First-principles data

the reactant complex of the gas-phase reaction Ru(acac)2(CO) + cyclo[NHSiH2NHSiH2] → RuH(cyclo[NSiH2NHSiH2])(acac)2(CO) (singlet; second reactant: a molecular model of a silazane ring of two Si; surface modeled: silicon nitride; acac: acetylacetonate) was studied in ωB97X-D3(BJ), where its Σq_Hirshfeld (atoms of reactant 1) equals -0.13 e.